Within rev-vdW-DF2, a 2-atom Ag cluster on monolayer MoS2 (unreacted with the surface) (remark: the same calculation in r2SCAN+rVV10 missed its lab check) is found to have an energy of the heaped or upright form less the flat-lying form of 0.02 eV.